First-principles data

When Tc₂Y₃Si₃ (#63) is calculated with PET-OMAD, Reuss's bound at 300 K, on a structure that the potential relaxed and DFT didn't, the Reuss-averaged bulk modulus BR at 300 K (ML potential) is 114 GPa.
We ran a learned potential, Reuss's bound at 300 K, on a structure that the potential relaxed and DFT didn't on InPd₄Tb₃ (#229) and found that its Reuss-averaged bulk modulus BR at 300 K (ML potential) is 96 GPa.
When Na2MnTeO6 (R3) is calculated with a learned potential, Reuss's bound at 300 K, on a structure that the potential relaxed and DFT didn't, the Reuss-averaged bulk modulus BR at 300 K (ML potential) is 77.8 GPa.
When TcY₂La (#62) is calculated with a learned potential, Reuss's bound at 300 K, on a structure that the potential relaxed and DFT didn't, the Reuss-averaged bulk modulus BR at 300 K (ML potential) is 58 GPa.
We ran a learned potential, Reuss's bound at 300 K, on a structure that the potential relaxed and DFT didn't on Ga₃Ni₃Si₄ (#229) and found that its Reuss-averaged bulk modulus BR at 300 K (ML potential) is 132.4 GPa.
When NiMgF₄ (#65) is calculated with PET-OMat, Reuss's bound at 300 K (on a structure that the potential relaxed and DFT didn't), the Reuss-averaged bulk modulus BR at 300 K (ML potential) is 92 GPa.
We ran a learned potential, Reuss's bound at 300 K, on a structure that the potential relaxed and DFT didn't on Pd₄Y₃Li₄Sb₄ (#215) and found that its Reuss-averaged bulk modulus BR at 300 K (ML potential) is 82.3 GPa.
When Ir₂CaSiP (#107) is calculated with a learned potential, Reuss's bound at 300 K, on a structure that the potential relaxed and DFT didn't, the Reuss-averaged bulk modulus BR at 300 K (ML potential) is 158.7 GPa.
We ran a learned potential, Reuss's bound at 300 K, on a structure that the potential relaxed and DFT didn't on InYLi₂ (#225) and found that its Reuss-averaged bulk modulus BR at 300 K (ML potential) is 42.8 GPa.